[HSE06+D3(BJ)] hydrogen interstitial (H_i) in the vicinity of the monolayer MoS2/a-SiO2 interface, 5.1 Å into the amorphous SiO2 from interface 2, bonded to 1 O at charge +1, bonded to 1 Si at charge -1 (remark: one site in one model; shallow levels aren't counted; its depth differs with its charge): stable charge state with the Fermi level at the VBM of monolayer MoS2 = 1 e, thermodynamically stable charge state q at E_F = E_c of monolayer MoS2 = -1 e
[r2SCAN+rVV10] polar Pca2₁ phase of ZrO2 with 6.25 cat.% La and compensating vacancies on 1.56% of O sites, (001) film at +2% biaxial strain, one quasi-random Zr30La2O63 cell, uniform polarization reversal through the tetragonal structure: cell volume per cation at the saddle point = 35.68 Å3, calculated band gap (at the transition state) = 3.9 eV
[r2SCAN] amorphous In-Ga-Zn oxide (In:Ga:Zn = 1:4:1), Ga atom (bonded to 5 O; to 4 O without the defect; 2.54 Å from the defect) (the lower in shift of 2 such) at interstitial H (charge -1; as a hydroxyl; nearest metals Ga at 2.4 Å, Zn at 2.4 Å, Ga at 2.5 Å, Ga at 2.5 Å and In at 2.8 Å) (remark: not checked against measurements; a learned potential made the glass; metals trap two of the electrons, and in HSE06 such forms are almost never as stable as charge +1; without the cell's charged background, about 0.2 eV higher per unit of positive charge; with the core hole its sign may differ): initial-state contribution to the Ga 1s binding energy shift from the average over Ga atoms in the defect-free film = -0.37 eV, Ga 1s BE shift (initial state only, same atom, defective minus pristine) = -0.25 eV
[PBEsol on HSE06 geometries] HfSiO4 (I41/amd), Al on Si's site next to a vacancy of O, charge 0, spin 1/2, about Cs symmetry, nucleus: Hf with 7 O at 2.05 to 2.24 Å, 3.64 Å from the atom with the most spin (remark: the isotropic part lacks core polarization): A_iso(¹⁷⁷Hf) = 81.8 MHz, dipolar ¹⁷⁷Hf hyperfine coupling constant T (A∥ = a_iso + 2T) = 9.34 MHz
[r2SCAN+rVV10] Al substituting for Si at the coincidence interface of tetragonal MoSi2(110) with bilayer graphene, one solute atom per 0.71 nm², matched at 4:13 surface cells, rotated by 13.9°, graphene strained by 2.1% and 1.8% (remark: not checked against measurements; an idealized interface, with no sites tried inside the graphene): free-surface segregation energy (substitutional, bulk MoSi2 reference, solute on the MoSi2 fracture face, negative = binding) = -0.27 eV
[ωB97M-V/SMD//B3LYP-D4 with no outer waters] aqueous conversion of [Sc(C6H5O2)(H2O)6]²⁺ (pentagonal bipyramidal, singlet, ligand bound by 1 phenolic O, protonated at phenolic O) to [Sc(C6H5O2)(H2O)7]²⁺ (dodecahedral, singlet, ligand bound by 1 phenolic O, protonated at phenolic O), balanced by liquid water; ligand, in any protonation state: catecholate (remark: not checked against measurements): standard-state Gibbs free energy change (25 °C) = 8.8 kJ/mol
[rev-vdW-DF2] the reaction N2H4* → NH2NH* + H* on Ru(0001) precovered with 2.0 tmm per nm², 1.02 nm² cell, tmm: trimethylenemethane (remark: this method missed its lab check on clean surfaces' barriers): forward activation barrier from the adsorbed reactant = 0.71 eV, reverse reaction barrier with respect to separately adsorbed products = 1.62 eV, TS energy shift, covered minus clean surface, gas-referenced = 0.26 eV
[r2SCAN molecular dynamics] bare (100) face of Si0.5Ge0.5 reconstructed into a p(2×2) pattern of tilted dimers, one impact of a neutral 35 eV Ar atom, incident along the normal, aimed at a point 0.1 Å from the highest Si atom, on a line that passes 0.10 Å from Si 0.9 Å below the top and 1.97 Å from Ge 3.1 Å below the top, slab at 0 K, depths below the host's highest atom, negative above it (remark: one trajectory, not a mean): slab kinetic energy at 38.6 fs = 22.47 eV, slab kinetic energy at 62.6 fs = 22.12 eV, slab kinetic energy at 111.4 fs = 11.25 eV, slab kinetic energy at 156.4 fs = 6.95 eV, slab kinetic energy at 204.4 fs = 8.03 eV, slab kinetic energy at 246.4 fs = 7.89 eV
[rev-vdW-DF2 with HSE06 band edges] zinc-blende cadmium(II) telluride, F_i center, with the pure elements as reservoirs (remark: a lower state may be missing; not checked against measurements): E_form (E_F at midgap) = -2.37 eV, thermodynamically stable charge state at E_F = E_VBM + E_g/2 = -1 e
[PBEsol] H-passivated Si(100)-2×1 surface made up of H–Si–Si–H dimers, band of the symmetric Si-O stretch of O bonded to C and Si (mixed with the skeletal bend at CH bonded to two C; the lower in wavenumber of 2 such; one mode per cell) at the reacting site after the step Si-H* + SiPh(OMe)3 → Si-SiPh(OMe)2* + MeOH, 1.2 nm² cell (remark: the product may have lower forms): harmonic vibrational wavenumber ν̃ = 672 cm-1
[PBEsol on HSE06 geometries] wurtzite gallium mononitride (#186), Re_Ga center, charge +1, spin 1/2, about Cs symmetry, nucleus: Ga with 4 N at 1.94 to 1.97 Å, 3.34 Å from the atom with the most spin: ⁶⁹Ga nuclear quadrupole coupling eQV_zz/h = -4.02 MHz, spin density integrated over the atom's Voronoi cell = 0.003 electrons
[rev-vdW-DF2 with spin-orbit coupling] a bilayer of MoSiGeN4 (N-Ge-N-Mo-N-Si-N from the bottom) on MoSi2N4 in AbBcBbA CbBaBbC stacking, sites lettered from the bottom, anions in capitals, strained to a common lattice (remark: not checked against measurements): calculated band gap = 1.0 eV
[r2SCAN] TaAs (I41md), free-standing 2.34 nm thick (001) film, 16 atomic layers, unlike faces with the top one Ta-terminated, 300 K, current along the more conductive in-plane <100> axis (remark: not checked against measurements; a lower magnetic state may have been missed; the relaxation wasn't fully converged; magnetic here, unlike the bulk, perhaps spuriously): conductance per unit width in the ballistic limit (Fermi energy shifted by -0.2 eV) = 8.87 G₀/nm, conductance per unit width in the ballistic limit (Fermi energy shifted by -0.1 eV) = 7.47 G₀/nm, conductance per unit width in the ballistic limit (Fermi energy shifted by +0.1 eV) = 5.27 G₀/nm, conductance per unit width in the ballistic limit (Fermi energy shifted by +0.2 eV) = 4.92 G₀/nm
[r2SCAN-D4//ωB97X-D3(BJ)] gas-phase dissociative ionization e⁻ + BMe2(dmae) → BMe2 + dmae⁺ (rearranged) + 2 e⁻, dmae: 2-dimethylaminoethoxo (remark: not checked against measurements): thermochemical threshold at 0 K = 10.41 eV
[RPBE] cubic PtAl intermetallic (#198), (N_i–Va_Al) defect complex (remark: not checked against measurements; a lower pair with a displaced host atom isn't counted; only metastable, as the same atoms are lower as a pair): relative formation energy of N (most stable site = 0) under extreme Pt-rich conditions, at which a native defect forms at no energy cost = 0.49 eV, relative formation energy of N (most stable site = 0) under extreme Al-rich conditions, at which a native defect forms at no energy cost = 3.27 eV, formation energy above that of the most favorable N site, for chemical potentials at the middle of their allowed range = 1.50 eV
[PBEsol] Ge(001)-2×1 with all other surface sites capped by Cl, band of the umbrella of SiH3 bonded to Ge (one mode per cell) at the reacting site after the step SiH4(g) → SiH3* + H* (at the two atoms of one dimer (bare Ge and bare Ge)), 2.6 nm² cell (remark: not checked against measurements; the product may have lower forms): I_IR per cell (E ⊥ surface) = 68 km/mol